First-principles data

Compound & Symmetry & Case & Functional & Remark & Result & experiment \\
\hline
HfRhGe & P$\bar{6}$2m & - & LDA & - & electronic density of states near the Fermi level (within about 0.4 eV) 0.592 states/eV per atom & - \\
Sb (antimony) & - & slab cut parallel to the (0001) plane, about 15 Å thick & GGA-PBEsol & - & electronic density of states near the Fermi level (within about 0.2 eV) 0.124 states/eV per atom & - \\
wurtzite indium antimonide & P6$_{3}$mc & - & GGA-PBEsol & - & theoretical energy band gap 0.00 eV & InSb (sphalerite, F-43m): band gap = 0.17 eV (300 K, direct) \\
orthorhombic molybdenum digermanide (001) & - & 4.3 Å film & PW91 & - & electronic density of states near the Fermi level (within about 0.2 eV) 0.783 states/eV per atom & - \\
ordered Ba$_{0.5}$Sr$_{0.5}$Si$_{2}$ & P2/m & $\mathrm{As_{Si}}$ center (site 1 of 2), 1 in 16 & GGA-PBE & doubtful: it includes the strain energy of another functional's geometry & substitution energy -0.04 eV & - \\
CuTe$_{2}$Cl & P2$_{1}$/c & 2D sheet, 1 layer & PBE+D3 & - & theoretical energy band gap 0.69 eV & bulk CuTe2Cl (P21/c): optical gap = 1.2 eV (single crystal, 298 K, spectral reflectance) \\
Sn4S3Se & Imm2 & Sb substituting for Sn (next to 5 S), 1 in 12 & rev-vdW-DF2 & - & lattice constant a 4.133 Å; b lattice parameter 8.219 Å; c-axis lattice parameter 11.65 Å; mean dopant-site bond length (CN = 5) 2.757 Å; relative change in volume per atom -0.406 % & - \\
Pt4S2Se3Te3 & P3m1 & Cl substituting for S (site 1 of 2), 25% Cl & LDA & - & electronic density of states near the Fermi level (within about 0.4 eV) 0.385 states/eV per atom & - \\
rhombohedral lanthanum oxyfluoride (0001) & - & 13.4 Å film & PW91 & doubtful: it includes the strain energy of another functional's geometry & surface energy σ 0.79 J m⁻² & - \\
3C-SiC & F-43m & In substituting for Si, 1 in 27 & r²SCAN & - & highest spin magnetic moment among all atomic sites 0.052 μ_B & - \\
Ti3CN2 & P-3m1 & - & MACE-MPA-0 (machine-learned potential) & - & single-crystal elastic constant C44 209.1 GPa; ν$_{H}$ 0.213; longitudinal sound velocity v$_{l}$ (polycrystalline) 10.11 km s⁻¹; isotropic aggregate V$_{S}$ 6.106 km s⁻¹; Debye temperature derived from elastic moduli 940.6 K & - \\
MgAu$_{2}$TiGe$_{2}$ (11$\bar{2}$0) & R3m & 6.4 Å film & RPBE & - & IP 4.26 eV & - \\
Sn$_{3}$S$_{2}$Se$_{4}$ & C2/m & - & SevenNet-0+D3(BJ) (machine-learned potential) & - & lowest zone-center optical phonon frequency (negative if imaginary) 39.02 cm^-1 & - \\
B3 aluminum antimonide & - & $\mathrm{V_{Sb}}$[0] center, 32-atom cell & GGA-PBE & doubtful & total magnetic moment per cell 0.331 μ_B; highest spin magnetic moment among all atomic sites 0.014 μ_B & - \\
GeSb$_{2}$Te$_{4}$ (GST124) & R3m & 2D sheet, 2 layers & rev-vdW-DF2 & doubtful & electron work function 4.40 eV & - \\
wurtzite boron phosphide (10$\bar{1}$0) & - & 13.8 Å film & PBE+D3(BJ) & doubtful: it includes the strain energy of another functional's geometry & surface energy σ 1.92 J m⁻² & - \\
Li$_{2}$HCl & R$\bar{3}$m & - & r²SCAN & without LO-TO splitting & ω$_{max}$(Γ) 766 cm^-1 & - \\
IrCuAl$_{2}$ & Cmme & - & rev-vdW-DF2 & - & electronic density of states near the Fermi level (within about 0.2 eV) 0.083 states/eV per atom & - \\
ordered Sc$_{0.75}$Al$_{0.25}$N (11$\bar{2}$0) & R$\bar{3}$m & 6.2 Å film & r²SCAN & - & surface energy σ 2.63 J m⁻² & - \\
NbTi$_{3}$O$_{8}$ & P2/m & $\mathrm{V_{O}}$[0] center (site 3 of 4), 24-atom cell & GGA-PBE & doubtful & electronic density of states near the Fermi level (within about 0.4 eV) 0.367 states/eV per atom & - \\
CoNi$_{2}$Si$_{6}$ (100) & Immm & 7.6 Å film & GGA-PBEsol & - & ⟨d$_{NN}$⟩ 2.307 Å; vertical distance between the film's topmost and bottommost nuclei 5.781 Å; shortest nearest-neighbor distance 2.263 Å & - \\
In$_{2}$SiGeO$_{7}$ & Cm & - & LDA & - & calculated density 5.502 g cm⁻³; ⟨d$_{NN}$⟩ 1.753 Å; b lattice parameter 8.692 Å; c-axis lattice parameter 4.816 Å; angle between the a and c axes of the conventional cell 101.7 deg; mean separation ⟨d⟩ between silicon and its 4 closest neighbors 1.636 Å & - \\
alpha-Rh$_{2}$As & - & $\mathrm{Sb_{As}}$ center, 1 in 8 & PET-OMat-S (machine-learned potential) & - & substitution energy 0.60 eV & - \\
CsCl-type ScRh & - & $\mathrm{V_{Rh}}$[0] center, 32-atom cell, Rh-rich & LDA & doubtful: it includes the strain energy of another functional's geometry & defect formation enthalpy ΔH$_{f}$ 2.51 eV & - \\
AsSbS$_{3}$ & C2/m & $\mathrm{V_{Sb}}$[0] center, 30-atom cell & BLYP+D3(BJ) & doubtful & total magnetic moment per cell 0.361 μ_B; highest spin magnetic moment among all atomic sites 0.044 μ_B & - \\
Ge$_{2}$BiSbTe$_{5}$ & Cm & - & LDA & doubtful: it includes the strain energy of another functional's geometry & enthalpy of formation -0.07 eV per atom & - \\
ordered Ni$_{2}$Hf$_{0.5}$Zr$_{0.5}$Si$_{2}$ & Cmmm & - & GGA-PBEsol & - & electronic density of states near the Fermi level (within about 0.4 eV) 0.545 states/eV per atom & - \\
BaSeS & Cc & (010) surface, 4.9 Å film & GGA-PBE & - & surface energy σ 0.35 J m⁻² & - \\
bcc lithium & - & $\mathrm{Li_{i}}$[0] center, 54-atom cell & GGA-PBE & - & electronic density of states near the Fermi level (within about 0.4 eV) 0.474 states/eV per atom & - \\
Sr$_{2}$CN$_{2}$Cl$_{2}$ (010) & C2/m & 4.2 Å film & r2SCAN+D4 & doubtful: it includes the strain energy of another functional's geometry & surface energy σ 0.49 J m⁻² & - \\
MnP-type nickel monosilicide (100) & - & 10.2 Å film & RPBE & - & electron work function 4.57 eV & NiSi (Pnma): work function = 4.84 eV \\
NiBr$_{2}$ (nickel bromide) & R$\bar{3}$m & 2D sheet, 3 layers & MACE-MPA-0+D3(BJ) (machine-learned potential) & - & energy of cleavage 0.29 J m⁻² & - \\